DFT results

AlICl6 in C2
functional: rev-vdW-DF2
formation energy: -0.99 eV atom⁻¹

Tl2SnSb2S6 in P-3
functional: r2SCAN+rVV10
mass per unit volume: 5.43 g cm⁻³
energy relative to competing phases: 19 meV per atom
cohesion energy: 3.36 eV atom⁻¹